Computed values

silicon (001) (clean, 2x1 reconstruction), band of the Ge-Si stretch of SiH2 bonded to Ge and Si (mixed with the rock of SiH2 bonded to Ge and Si; rock of SiH3 bonded to Si; 2 modes per cell) at the reacting site after the step Si2H6(g) → Si2H5* + H* (at neighbouring atoms of two dimers in one row (bare Si and bare Ge)), cell covering 2.4 square nanometres; r²SCAN+rVV10 (remark: the product may have lower forms; less sure, as it couples to atoms that were held); assigned motion's contribution to the vibrational band 39 %
beta-Ga2O3 (C2/m), W on Ga's site, octahedral Ga site, charge +2, 1 unpaired electron, no free-carrier scattering, 1e20 defects/cm³, 300 K, relaxation-time approximation; PBEsol (partly with r²SCAN force constants) + T-matrix and Boltzmann transport (remark: the same calculation in r2SCAN missed its lab check on dopants that give free carriers; the defect's scattering is probably a little low; leaves out scattering by the defect's spin or reorientation); phonon frequency at 50% thermal conductivity accumulation 2.0 THz; mean free path below which phonons carry 50% of the heat 64 nm
a-SiO2 surface, OH coverage 4.1 nm⁻², reaction O-H* + O-SnCl3* → (O)2SnCl2* + HCl (later ligand exchange; following O-H* + SnCl4 → O-SnCl3* + HCl; the grafted Sn is bonded to one O and one OH of the surface), cell cross-section 1.45 nm² parallel to the surface; transition-state theory on HSE06-D3(BJ)//r²SCAN+rVV10 (remark: r2SCAN+rVV10 missed its lab check on barriers; one patch of a glass that a learned potential made); log10 of the rate constant in s⁻¹ at 100 °C 1.3; log10 of the rate constant in s⁻¹ at 200 °C 3.6; log10 of the rate constant in s⁻¹ at 300 °C 5.1; log10 of the rate constant in s⁻¹ at 400 °C 6.1
monoclinic HfO2(-111) hydroxylated to 2.3 bridged and 2.3 terminal OH groups/nm², Br atom (bonded to Br; accepting an H bond from O) of intact adsorbed Br2, surface coverage 0.76 nm⁻²; HSE06 ΔSCF on r²SCAN+rVV10 geometries (remark: not checked against measurements); ΔBE(Br 3d5/2) vs. Br bonded to Br in Br2(g) -2.82 eV
clean Rh(100) surface after uptake of 10.5 F atoms/nm², simulation cell with a 1.15 nm² cross-section parallel to the surface; r²SCAN+rVV10 (remark: its electronic state is in doubt; this method missed its lab check on level shifts); Φ 7.23 eV; work function change relative to the unmodified surface 2.03 eV
InAlP2 (P-4m2, #115), point defect Ta_i; r2SCAN (remark: the spin is unsure; a lower state may be missing); m_loc(Ta), q = +2, PAW-sphere projection 1.50 μB; m_loc(Ta), q = +1, PAW-sphere projection 1.02 μB; m_loc(Ta), q = 0, PAW-sphere projection 0.55 μB
gas-phase silylation TS for RuOF4 + SiH2Cl2 → RuO(SiHCl2)F3 + HF, singlet-state reaction; ωB97X-D3(BJ); bond-forming H···F distance 1.37 angstrom; forming-bond H-F Mayer BO 0.22
Mo((CH3)3CN)2Cl2 adsorbed on Mo(110) precovered with 2.3 (CH3)3CN per nm², 1.75 nm² cell; rev-vdW-DF2 (remark: this method missed its lab check on clean surfaces; it may split as it lands; an adsorbed state may be short-lived); change in E_ads with respect to the pristine surface (positive = less strongly bound) 2.09 eV
CoCl2 adsorbed on the mixed aluminum/cobalt-terminated (110) face of CoAl already covered with 6.6 CH3 species per square nanometer, 0.91 nm² of surface per periodic cell; RPBE//rev-vdW-DF2 (remark: the same calculation in rev-vdW-DF2 missed its lab check on clean surfaces; the layer rearranges into a higher form than its reference, and a lower one may exist; it may split as it lands); change in E_ads with respect to the pristine surface (positive = less strongly bound) 1.11 eV
bare Cu(111) surface, C atom (bonded to O and Co; one of 2 alike) of intact adsorbed Co2(CO)8, surface coverage 1.14 nm⁻²; r²SCAN ΔSCF on r²SCAN+rVV10 geometries (remark: not checked against measurements; at best metastable, as a reacted form is lower; a charge-transfer final state, so the main line may lie higher); core-level C 1s binding-energy shift (relative to C bonded to O and Co in gaseous Co2(CO)8, a mean over 6 such atoms, after adding the adsorbate-free surface's work function) -2.26 eV; final-state (screening) part of the C 1s shift (relative to C bonded to O and Co in gaseous Co2(CO)8, a mean over 6 such atoms, after adding the adsorbate-free surface's work function) -2.23 eV
SiH2SiH2* → 2 SiH2* on Co/Si-terminated CoSi2(110); RPBE//rev-vdW-DF2 (remark: not checked against measurements); energy change of the surface reaction, each species adsorbed on its own 0.39 eV
Na-doped wurtzite Zn0.67Mg0.33O with 8.33% cation substitution and compensating O vacancies on 4.17% of O sites, zero stress, one Zn28Mg16Na4O46 special quasirandom structure (SQS); r²SCAN+rVV10 (remark: not checked against measurements); ε11^S (static, ⊥ c) 7.32; static dielectric constant along c at fixed strain 8.28
alpha-Al2O3 (R-3c), F on O's site next to Ge on Al's site, charge -1, spin 1/2, about C1 symmetry, nucleus: Ge with 2 O at 1.94 to 1.95 Å, part of the defect and with the most spin; r²SCAN on HSE06 geometries (remark: this charge is never the stable one); e²qQ/h of ⁷³Ge 145 MHz; Voronoi spin population of the atom 0.556 electrons
interstitial H near the HfO2–InP(001) interface (In-terminated InP), 4.5 Å into the InP from interface 2, the lower cation-terminated (001) face of InP against HfO2, bonded to 1 H at charge +1, bonded to 1 In at charge -1; TASK (remark: one site in one model; a metastable level in HSE06; its depth differs with its charge; the same calculation in HSE06 missed its lab check); energy of the 0/-1 transition level relative to the valence-band edge of InP 0.64 eV
polar orthorhombic (Pca21) HfO2 with Y on 12.5% of the cation sites and W on 6.25% of the cation sites, stress-free, one quasi-random Hf26Y4W2O64 cell, uniform polarization reversal with the polar and spacer layers swapping roles; r²SCAN+rVV10 (remark: not checked against measurements; another path to the same state is lower); polarization switching barrier 71.1 meV per formula unit
Y_Hf in the TiN(001)/a-HfO2/TiN(001) stack with 5.2 excess O per nm², 2.8 Å from the outermost electrode layer at interface 1, site with 1 N + 7 O nearest neighbours, areal density 8.6×10¹³ cm⁻²; LAK (remark: one site in one model); defect-induced gain in Bader electrons of the electrode -0.34; atoms-in-molecules (AIM) net charge on the yttrium atom 2.27 e
amorphous Ga-Zn oxide (Ga:Zn = 5:1), Ga atom (bonded to 4 O; 3.74 Å from the defect) at interstitial H (charge -1; as a hydroxyl; nearest metals Zn at 2.5 Å, Ga at 2.5 Å, Ga at 2.6 Å, Ga at 2.6 Å and Ga at 2.8 Å); HSE06 on r²SCAN geometries (remark: such values missed their lab check; a learned potential made the glass; metals trap two of the electrons); gallium-71 quadrupolar coupling C_Q -18.4 MHz
gas-phase reaction e + Cr(CO)4(PF3) → PF3⁺ + Cr(CO)4 + 2e; PBE0-D3(BJ)//ωB97X-D3(BJ) (remark: not checked against measurements); thermodynamic threshold energy at 0 K 12.81 eV
reaction AlH2(iPr-amd)* → AlH(iPr-amd)* + H* on Al-terminated NiAl(100), iPr-amd: N,N'-diisopropylacetamidinate; r²SCAN+rVV10//rev-vdW-DF2 (remark: the same calculation in rev-vdW-DF2 missed its lab check; the barrier may be far too high, as the path may not begin at the reactant's lowest pose); forward activation barrier from the adsorbed reactant 0.64 eV; saddle-point energy with respect to the gaseous reactant -2.72 eV
gaseous Co(CO)2(NO)(OH2), name: aquadicarbonyl(nitrosyl)cobalt; B2GP-PLYP-D3(BJ)//ωB97X-D3(BJ) (remark: not checked against measurements; an electronic state is unsure); vertical ionization potential 8.20 eV
amorphous In-Zn-O with In:Zn = 5:1, 12 O atoms (those within 4 Å of the defect) at an O vacancy (charge +2; the missing O was bonded to 1 In and 2 Zn; nearest metals In at 2.2 Å, Zn at 2.3 Å, Zn at 2.5 Å, In at 3.2 Å and In at 3.7 Å); r2SCAN (remark: not checked against measurements; a learned potential made the glass; without the cell's charged background, about 0.2 eV higher per unit of positive charge); mean O 1s binding energy shift in the initial-state approximation, relative to the same atoms without the defect 0.16 eV
single oxygen vacancy with an added NH unit near the amorphous HfO2/amorphous SiO2 heterointerface, 0.3 Å into the a-HfO2 from interface 1; HSE06 (remark: one site in one model; a lower structure may be missing; not checked against measurements); energy released on binding a free NH radical (positive if bound), charge +2 throughout 1.90 eV; energy released on binding a free NH radical with the Fermi level at the top of the amorphous HfO2 valence band 1.90 eV; NH binding energy referenced to the isolated radical (Fermi level at the center of the amorphous HfO2 bandgap, positive if favorable) 5.25 eV
β-Ga2O3 (C2/m) with Mn on 4.17% of the Ga sites (1.6×10²¹ cm⁻³), periodic array of neutral dopants, site beside 6 O, at the undoped r2SCAN lattice, site symmetry m, no spin-orbit coupling; r2SCAN (remark: not checked against measurements; another form is close in energy, and other methods may prefer it); Mn character at the bottom of the conduction band 1.1 %; CBM spin splitting (minority − majority) 0.018 eV
cubic Y2O3, F_O–N_O center, charge -1, spin 1/2, about C1 symmetry, nucleus: Y with 5 O at 2.22 to 2.35 Å and 1 F at 2.43 Å, 4.02 Å from the atom with the most spin; HSE06 (remark: hardly checked against measurements for such a metal; this charge is never the stable one; the orbital term is left out, and may be large; the isotropic part lacks core polarization); smallest-magnitude principal value of the ⁸⁹Y hyperfine tensor -28.5 MHz; intermediate-magnitude principal value of the ⁸⁹Y hyperfine tensor -29.3 MHz; largest-magnitude principal value of the ⁸⁹Y hyperfine tensor -39.2 MHz
bixbyite In2O3 (Ia-3, #206), Ga_In–O_i center, S = 1/2 center of charge +1 and roughly C1 symmetry, on the In site coordinated by 6 O at 2.19 Å on average; HSE06; N↑ − N↓ summed over all Ga atoms -0.01 electrons; N↑ − N↓ summed over all In atoms 0.00 electrons; N↑ − N↓ summed over all O atoms 1.01 electrons
S substituting for Co at the coincidence interface of Si-terminated CoSi2(111) with Ta-terminated WC-type TaN(0001), substituting for Co 1.5 Å from the interface plane, one solute atom per 0.86 nm², matched at 7:12 surface cells, rotated by 10.9°, TaN strained by -2.2% and -2.2%; r2SCAN (remark: not checked against measurements; an idealized interface, with no sites tried inside the TaN); segregation energy from substitutional solution in the CoSi2 bulk (negative when the solute is bound) 0.93 eV
bulk PbF2 crystal (Fm-3m), etch reaction PbF2(s) + HCOOH(g) → PbF(HCOO)(g) + HF(g); HSE06-D3(BJ)//r²SCAN+rVV10 (remark: only r2SCAN+rVV10 has a lab check's verdict); net reaction energy per atom removed 2.20 eV
a-InGaZnO4 surface at a coverage of 6.9 OH/nm², band of the Ga-O stretch of OH bonded to Ga (one mode per cell) at the reacting site after the step O-H* + Si(OEt)4 → O-Si(OEt)3* + EtOH, cell covering 1.2 square nanometres; rev-vdW-DF2 (remark: such values missed their lab check in r2SCAN+rVV10; one small patch, and a learned potential made the glass; the product may have lower forms); harmonic frequency 656 cm-1
solid Al(C9H15N2)2(Me) (C9H15N2 has SMILES CC(C)(C)NCc1ccc[n-]1), molecular solid, space group: P21/c, formula units per primitive cell: 8; rev-vdW-DF2 (remark: this method missed its lab check on differences between like compounds; this functional's sublimation energies depend on the pseudopotentials); energy of sublimation in the static-lattice approximation 135.7 kJ mol⁻¹; Δ_subH at 298 K (approximated by static Δ_subE − 2RT) 130.7 kJ mol⁻¹; ΔE (crystal → unrelaxed gas-phase molecules) 140.5 kJ mol⁻¹; energy change upon gas-phase geometry optimization of a molecule extracted from the crystal -4.8 kJ mol⁻¹
amorphous As2Se3, reaction As-As + HF → As-F + H-As of one molecule with one As-As bond, at one 2.51 Å bond picked as typical, with the attacked As bonded to 2 Se and 1 As, and the leaving As to 2 Se and 1 As at angles of 94° and 101° to the bond; transition-state theory on r²SCAN+rVV10 (remark: not checked against measurements; a learned potential made the glass; the highest of 3 saddles; a higher saddle may lie on the way; no tunnelling or back reaction); pre-exponential factor including the ZPE term at 25 °C (log10 of the value in s⁻¹) 13.3; base-10 logarithm of the unimolecular rate constant in s⁻¹ for reaction of the pre-reactive complex at 400 °C -0.5; base-10 logarithm of the per-bond reaction rate in s⁻¹ under equilibrium with the gas phase (p = 1 bar, T = 400 °C) -5.5; pre-exponential factor including the ZPE term at 400 °C (log10 of the value in s⁻¹) 12.8; base-10 logarithm of the unimolecular rate constant in s⁻¹ for reaction of the pre-reactive complex at 900 °C 5.0; base-10 logarithm of the per-bond reaction rate in s⁻¹ under equilibrium with the gas phase (p = 1 bar, T = 900 °C) -0.7
H-transfer step from adsorbed CH3CH2CH3 to the Pt(111) surface, CH3CH2CH3* → CH3CH2CH2* + H*; harmonic transition-state theory on r²SCAN+rVV10//rev-vdW-DF2 (remark: the same calculation in rev-vdW-DF2 missed its lab check on barriers); log₁₀ of the forward rate constant kf (s⁻¹) at 200 °C 7.3; log₁₀ of the forward rate constant kf (s⁻¹) at 300 °C 8.1; log₁₀ of the forward rate constant kf (s⁻¹) at 400 °C 8.7; base-10 logarithm of the per-site reverse rate constant in s⁻¹ at 300 °C and unit coverages 5.6; log10 of the reactive uptake coefficient per gas-surface collision at T = 300 °C -2.3
a-In–Ga–Zn–O with cation ratio In:Ga:Zn = 2:1:3, Zn atom (bonded to 4 O; 3.93 Å from the defect) at an O vacancy holding two H (charge +2; as one H on metal and a hydroxyl; the missing O was bonded to 4 In; nearest metals In at 2.2 Å, In at 2.2 Å, In at 2.5 Å, Zn at 3.0 Å and In at 3.1 Å); LAK on r²SCAN geometries (remark: such values missed their lab check; a learned potential made the glass; includes a lasting rearrangement of the glass); ⁶⁷Zn NMR quadrupolar coupling parameter C_Q -12.6 MHz